Simulation summary

Compound; Symmetry; Case; Method; Remark; Result; observed
Cd8Zn3HgS2Se10; P1; As substituting for Se (site 4 of 10), 1 in 10; r²SCAN; doubtful; "net μ_spin per cell 0.227 μ_B; highest spin moment of any atom 0.053 μ_B"; -
chromium monosilicide; P2₁3; (001) facet, film 6.8 angstroms in thickness; PET-OMat-S (machine-learned potential); -; E_surf 2.16 J/m^2; -
Ti₂CO₂; I-4m2; point defect P_C, 1 in every 5 substituted; DFT-LDA; doubtful; "net μ_spin per cell 0.000 μ_B; highest spin moment of any atom 0.000 μ_B"; -
antiperovskite Sr₃PbO; -; -; GGA-PBE; doubtful; density 5.747 g/cm3; -
Ga₃AsSb₂; Imm2; -; MACE-MPA-0 (machine-learned potential); -; average volume per atom 27.7 A^3/atom; -
Ge₂SiN₄; Pm; -; HSE; -; "calculated max. energy gap near E_F 4.470 eV; calculated HOMO-LUMO gap 4.470 eV"; -
gallium monoarsenide; -; point defect Cd_Ga, 1 in every 16 substituted; GGA-PBE; -; "cell length a 5.788 Å; average distance from the impurity site to the 4 nearest atoms 2.609 Å; atomic volume change ΔΩ/Ω_0 1.068 %"; -
BaSrTi₂Te₆; P-6m2; -; GGA-PBE; -; average volume per atom 31.7 A^3/atom; -
calcite-type indium(III) borate; R-3c; -; GGA-PBE; -; "cell length a 4.896 Å; length of lattice vector c 15.74 Å; density 5.294 g/cm3; average nearest-neighbor distance 1.550 Å; average nearest-neighbor distance around B (CN = 3) 1.387 Å"; a = 4.823, c = 15.456 Å (calcite type)
CuSnO₂; P4mm; point defect In_Cu, 1 in every 8 substituted; DFT-LDA; -; DOS near E_F (about ±0.4 eV) 0.311 states/eV per atom; -
In5P4As; I-4m2; (100) surface, 8.5 Å film; revPBE+D3(BJ); doubtful: it includes the strain energy of another functional's geometry; E_surf 0.83 J/m^2; -
Mg₂LaTaO₆; R-3; (11-20) facet, film 5.6 angstroms in thickness; RPBE; -; conduction band minimum below the vacuum level 1.96 eV; -